First-principles data

| Compound | Symmetry | System | Theory | Remark | Result |
|---|---|---|---|---|---|
| IrSi | Pnma, No. 62 | bismuth substituting for silicon, chemical potentials bounded by the elemental phases or spontaneous vacancy formation, competing compounds not considered | PBEsol on r²SCAN geometries | not checked against measurements | solution energy (Ir-rich, Bi from bulk Bi) 1.45 eV; solution energy (Si-rich, Bi from bulk Bi) 2.91 eV |
| reaction Ni(CH2CHCH2)(Cp)* → Ni(Cp)* + CH2CHCH2* on Al/Ni-terminated NiAl(110) precovered with 4.3 C2H5 per nm² | - | surface cell area 0.94 nm² | RPBE//rev-vdW-DF2 | the layer rearranges into a higher form than its reference, and a lower one may exist; DFT didn't follow the whole path | energy of the transition state relative to the gas-phase reactant 4.05 eV |